Computed values

Calculations on K2Se5 (P2_12_12_1) with r2SCAN+rVV10 yield a bulk modulus of 18 GPa.
With r²SCAN, we obtain for SnLiBr3 (R3c) a bulk modulus of 12 GPa.
Calculations on Mn2Pd4InSb (R-3m) with r²SCAN yield a bulk modulus of 135 GPa.
With r²SCAN, we obtain for FeCd6O8 (I4/mmm) a bulk modulus of 134 GPa.
With r2SCAN+rVV10, we obtain for Bi8Se7 (P-3m1) a bulk modulus of 37 GPa.
With r2SCAN+rVV10, we obtain for CaMgSn2As4 (I-4) a bulk modulus of 48 GPa.
Calculations on ordered In0.2Al0.8As (Imm2) with r2SCAN+rVV10 yield a bulk modulus of 74 GPa.
With r²SCAN, we obtain for Pt6TaZr (P6_3/mmc) a bulk modulus of 263 GPa.
With r²SCAN, we obtain for Sn2ZnBeSb4 (I-4) a bulk modulus of 50 GPa.
Calculations on Sc3Sb2Te (Immm) with r2SCAN+rVV10 yield a bulk modulus of 71 GPa.
Calculations on Si3As4 (P-43m) with r2SCAN+rVV10 yield a bulk modulus of 68 GPa.
Calculations on L-Mg2NF with r2SCAN+rVV10 yield a bulk modulus of 115 GPa.